Calculated properties

[r²SCAN] Ir3Mo in P6_3/mmc, hexagonal: ΔE_f = -0.4 eV per atom
[EAM (force field)] Pd3Au2Mg in Cmmm (remark: doubtful: it relaxed to a cell whose proportions differ from the given one's by over 8%): Debye temperature from elastic wave velocities = 215.3 K
[HSE06] B20 NiSi, substitutional Ag impurity at the Si site, 1 in every 16 substituted: D(E) averaged from about 0.4 eV below to about 0.4 eV above E_F = 0.214 states/eV per atom
[PBEsol] AlGa5N2As4 in Cm, monoclinic, substitutional Te impurity at the As site (site 4 of 4), 1 in every 12 substituted (remark: doubtful: it relaxed to a cell whose proportions differ from the given one's by over 8%): D(E) averaged from about 0.4 eV below to about 0.4 eV above E_F = 0.114 states/eV per atom